Computed values

We ran rev-vdW-DF2 on the surface reaction CuH(ads) + H(ads) → Cu(ads) + H2(ads) on Cu(111) and found that its Cu-H bond length in the transition state (breaking bond) is 1.85 Å, its H–H distance of the newly forming bond in the transition structure is 1.06 Å, its ν‡ (magnitude of the imaginary frequency, fixed slab) is 829 cm-1, its Bader charge on the adsorbate in the transition state (net) is -0.11 e and its zero-point energy contribution to the forward activation barrier is -0.06 eV.